At the r2SCAN level, sodium tetrafluoroberyllate (Fddd, no. 70) shows a net magnetic moment μ of 0.00 μB per atom.